Simulation summary

Calculations on an ordered monolayer of the carboxylic acid C8H8O2 (R-COOH → RCOO* + ½ H2, R = benzyl) on pristine (111) facet of Al (Γ = 4.84 molecules nm⁻², 2/cell) with rev-vdW-DF2 yield an average number of molecule–surface bonds of 2 per molecule and an average O–Al bond length (molecule–surface) of 1.94 Å.